Within DFT-r2SCAN, BaZn2O3 in Immm is found to have a depth of the self-trapped hole's level of 1.03 eV and a hole self-trapping energy of 0.097 eV.
Ca3BN3 in P4/mmm was studied in DFT-r2SCAN, where its electronic permittivity equals 4.89, its lowest optical vibration at Γ equals 109 cm⁻¹ and its highest vibration at Γ, with the longitudinal shift equals 1774 cm⁻¹.